DFT results

tetragonal AcZnAsO(101) (P4/nmm), 3.8-Å-thick slab by r²SCAN => ionization potential 3.8 eV
trigonal TlCdSbBr₆(112̄0) (P312), 3.6-Å-thick slab by r2SCAN+rVV10 => ionization potential 6.6 eV
rhombohedral sodium hydrosulfide (NaHS) (R3m), (112̄0) facet, 11.1-Å-thick slab by r2SCAN+D4 => ionization potential 5.6 eV
orthorhombic CaY₂Se₄(110) (Imma), 14.5-Å-thick slab by HSE06 => ionization potential 5.8 eV
zinc-blende boron phosphide(110) (F4̄3m), 9.6-Å-thick slab by r2SCAN+rVV10 => ionization potential 5.8 eV
ScGa2AlO6 (C2/c), (001) surface, 7.7 Å film by PBEsol => ionization potential 6.5 eV
Ge2STe (R3m), (11-20) surface, 4.0 Å film by HSE06 => ionization potential 5.2 eV
monoclinic Ba₂CoB₂O₆(100) (C2/m), 12.5-Å-thick slab by PBEsol (remark: not the ground state) => ionization potential 2.7 eV
tetragonal Be₂Y₂SiO₇(100) (P4̄2₁m), 3.6-Å-thick slab by r2SCAN+D3(BJ) => ionization potential 6.2 eV
LiNbO3-type magnesium titanate(112̄0), 5.1-Å-thick slab by HSE06 => ionization potential 7.7 eV
tetragonal In₂Ga₂BAs₅(100) (I4̄m2), 7.9-Å-thick slab by r2SCAN+D3(BJ) => ionization potential 4.7 eV
Cd6S5Te (C2), (100) surface, 6.3 Å film by r²SCAN => ionization potential 5.8 eV
TlCuS (P4/nmm), sheet, 1 layer by LDA => ionization potential 3.7 eV
Li2ZrF6 (P-31m), (10-11) surface, 6.3 Å film by HSE06 => ionization potential 11.5 eV
trigonal Cs₂LiCrBr₆(101̄0) (P3̄m1), 6.4-Å-thick slab by PBEsol => ionization potential 5.1 eV
orthorhombic Al₃P₂Sb(010) (Imm2), 12.1-Å-thick slab by mTASK => ionization potential 4.8 eV
HfZrS2Te2 (Cm), sheet, 1 layer by r2SCAN+D3(BJ)-ATM+SOC => ionization potential 5.1 eV
monoclinic LaMoO₄(010) (C2/c), 11.4-Å-thick slab by r²SCAN => ionization potential 3.6 eV
orthorhombic BaO₃(010) (Aea2), 3.6-Å-thick slab by TASK => ionization potential 4.0 eV
cubic Cs₂LiFeCl₆(110) (Fm3̄m), 10.6-Å-thick slab by PBEsol (remark: not the ground state) => ionization potential 6.0 eV
MgLa₂HfO₆, (11-20) film, thickness ≈ 11 Å by r²SCAN => ionization potential 6.1 eV
monoclinic GeSi₅(010) (P2/c), film thickness: 10.9 Å, termination: H by BLYP (remark: doubtful: the cell's symmetry or starting geometry may have kept it from a lower structure) => ionization potential 4.8 eV
monoclinic Tl₂Pb₂Se₃(110) (C2/m), 4.1-Å-thick slab by HISS => ionization potential 5.2 eV
tetragonal AgZn₂AlSe₄(100) (I4̄2m), 8.6-Å-thick slab by PBEsol => ionization potential 5.7 eV